DFT results

r2SCAN predicts that Ni6SnTe2 (space group I4mm) has a modulus of elasticity in shear of 51 GPa and a Young's modulus of 134 GPa. r2SCAN+U predicts that LiFeSi₄O₁₀ (space group P2/c) (remark: the magnetic order is undecided) has a largest site-resolved magnetic moment of 3.83 Bohr magnetons, a volume magnetization μ_0M of 0.26 T and a FM stabilisation energy against the most favourable competing order of -1 meV per magnetic atom. r2SCAN gives LaO(NO₃) (space group Pmmn) a magnetization M of 0.00 μB/atom. r2SCAN predicts that Ca2NiOsO6 (space group P21/c) has a crystallographic density D_x of 6.27 g cm⁻³, an E_hull (compound itself excluded from the hull) of -30 meV/atom, an E_coh of 5.49 eV atom⁻¹ and a DOS(E_F) of 0.20 per eV per atom. r2SCAN predicts that NdFeAl₄ (space group Pmma) (spin-unpolarized) has a formation energy of -0.38 eV atom⁻¹. r2SCAN gives TiVGeC (space group P3̄m1) a magnetization M of 0.00 μB/atom. r2SCAN gives the (001) surface of Hg₂Cd₃SeS₄ (space group I4̄m2) (remark: may be polar) a surface energy γ of 1.23 J/m2. r2SCAN predicts that BeAl₂SiN₄ (space group I4̄) has a magnetization M of 0.00 μB/atom. r2SCAN+DMFT at 600 K with a fixed double counting, paramagnetic gives Sc₂Fe₃Si (space group P6₃/mmc) a paramagnetic DMFT band gap of 0.0 eV, a maximum instantaneous local moment along a single axis (DMFT) of 1.99 Bohr magnetons and a largest long-lived local moment along one axis in paramagnetic DMFT of 1.01 Bohr magnetons. r2SCAN+rVV10 gives LiBa2GaS4 (space group P21/m) a modulus of elasticity in shear of 24 GPa and a Young's modulus of 61 GPa. r2SCAN predicts that Cr₃PdN (space group P4̄m2) has a largest site-resolved magnetic moment of 2.60 Bohr magnetons, a volume magnetization μ_0M of 0.00 T, a modulus of the electron spin polarization P(E_F) of 0.00 % and a FM stabilisation energy against the most favourable competing order of -428 meV per magnetic atom. HSE06 predicts that CaSO₄·2H₂O (space group C2/c) has a calculated energy band gap of 7.89 eV. r2SCAN+rVV10 predicts that TiTe₄ (space group P4/mcc) has a crystallographic density D_x of 6.34 g cm⁻³, an E_hull (compound itself excluded from the hull) of 24 meV/atom, an E_coh of 3.46 eV atom⁻¹ and a DOS(E_F) of 0.29 per eV per atom. r2SCAN+rVV10 gives the (001) surface of Gd₂IrHg (space group P4/mmm) a surface energy γ of 1.20 J/m2. r2SCAN+rVV10 gives BaMnSnS₄ (space group Fdd2) a largest site-resolved magnetic moment of 4.18 Bohr magnetons, a volume magnetization μ_0M of 0.00 T and a FM stabilisation energy against the most favourable competing order of -8 meV per magnetic atom. HSE06 gives Ba₄Hf₃O₁₀ (space group I4/mmm) a magnetization M of 0.00 μB/atom. r2SCAN predicts that TaO (space group Pm3̄m) has a modulus of elasticity in shear of 179.6 GPa and a Young's modulus of 445 GPa. r2SCAN gives the (110) surface of antiperovskite Ca₃BiN (space group Pm3̄m) an IP of 1.99 eV. PBEsol gives MnFe2Co3 (space group P4/mmm) a crystallographic density D_x of 8.54 g cm⁻³ and a DOS(E_F) of 0.43 per eV per atom. HSE06 predicts that Cd₂Sn₂As₃P (space group C2) has a calculated energy band gap of 0.51 eV. r2SCAN+rVV10 gives the (101) surface of Ga2AlAsS3 (space group Cm) (remark: may be polar) a surface energy γ of 0.72 J/m2. r2SCAN predicts that LiCo₂Ni₅ (space group Fmm2) has a magnetization M of 0.88 μB/atom. r2SCAN predicts that NaAg3O2 (space group Ibam) has a crystallographic density D_x of 6.61 g cm⁻³, an E_hull (compound itself excluded from the hull) of -25 meV/atom and an E_coh of 3.13 eV atom⁻¹. r2SCAN+D4 gives C₂Te₂F₆ (space group P2₁/c) a formation energy of -1.28 eV atom⁻¹. HSE06 predicts that MgSnO3 (space group R3c) has a calculated energy band gap of 4.14 eV. Experiment gives MgSnO3 (phase not stated) an optical gap of 3.38 eV (film, direct allowed, spray-deposited from 1:1 Mg:Sn solution, annealed at 500 C, Tauc plot). r2SCAN predicts that Fe₅Rh₃ (space group Im3̄m) has a crystallographic density D_x of 9.35 g cm⁻³, an E_hull (compound itself excluded from the hull) of -5 meV/atom, an E_coh of 5.17 eV atom⁻¹ and a DOS(E_F) of 0.27 per eV per atom. HSE06 gives MgMn₈Si₁₀O₃₀ (space group P1) (remark: the magnetic order is undecided) a magnetization M of 0.00 μB/atom. AMSET (on r2SCAN's bands) predicts that SrCaMgP2 (space group Cmc21) has an electron drift mobility in the PV cell of 62.3 cm²/(V s) and a μ_h in the photovoltaic cell of 38.4 cm²/(V s). r2SCAN gives BaSi (space group Cmcm) a modulus of elasticity in shear of 21 GPa and a Young's modulus of 53 GPa. r2SCAN predicts that LiAgI2 (space group P3m1) has a calculated energy band gap of 2.69 eV. r2SCAN gives the (101) surface of ScPdGa (space group Pnma) a work function φ of 3.73 eV. r2SCAN+U gives CaCuF₄ (space group I4/mcm) a bulk modulus of 88 GPa.